Simulation summary

We ran hybrid DFT (HSE06) on interstitial K in C [Fd-3m] (remark: the carriers may be the host's own; a lower state may be missing; not converged with the cell's size; this method missed its lab check on levels) and found that its zero-phonon line (ZPL) for hole capture at q = 0 is 2.70 eV, its structural relaxation energy after a defect of charge 0 captures a hole is 0.17 eV, its mean phonon energy ħω for hole capture at q = 0 is 91 meV, its lower bound to the Huang-Rhys S factor for hole capture at a centre in charge state 0 is 1.9, its classical NMP hole-capture barrier (initial charge state 0) is 9.23 eV and its PL peak position for radiative hole capture by the 0 charge state is 2.53 eV.
We ran r2SCAN with HSE06 band edges on Gd on Si's site in 3C-SiC [F-43m] (remark: this method missed its lab check on levels) and found that its zero-phonon line (ZPL) for hole capture at q = -1 is 1.21 eV, its structural relaxation energy after a defect of charge -1 captures a hole is 0.40 eV, its mean phonon energy ħω for hole capture at q = -1 is 41 meV, its lower bound to the Huang-Rhys S factor for hole capture at a centre in charge state -1 is 9.9, its classical NMP hole-capture barrier (initial charge state -1) is 0.40 eV and its photoluminescence linewidth at room temperature for recombination of a valence-band hole with the defect in charge state -1 is 0.37 eV.